Computed values

[r2SCAN meta-GGA] Si: silicon with 3 Si added, in charge state +2, structure d22a92: E − E_start = -0.22 eV